Computed values

Formula; Space group; System; Functional; Remark; Result; observed
ReVS3Te; P3m1, No. 156; -; r2SCAN meta-GGA; doubtful: it includes the strain energy of another functional's geometry; ΔHf -0.53 eV per atom; -
ordered Sc0.75Ga0.25N; P4/mmm, No. 123; lattice parameters set to Sc3InN4 values; PET-OMat-S (machine-learned potential); -; bulk modulus 149 GPa; -
CuIn2GeO6; P-6m2; -; DFT-LDA; -; "lattice parameter a 3.396 angstrom; cell parameter along the c axis 11.39 angstrom; crystal density 6.741 g cm⁻³; mean nearest-neighbour (NN) spacing 1.932 angstrom; shortest center-to-vertex distance in the In coordination polyhedron 2.090 angstrom; longest In bond length in the first coordination shell 2.316 angstrom"; -
monoclinic HfO2; P21/c, No. 14; biaxially strained by -1.2% in the (001) plane; HSE06@PBE; -; calculated E_gap 5.97 eV; unstrained HfO2 (monoclinic, P21/c): band gap = 5.7 eV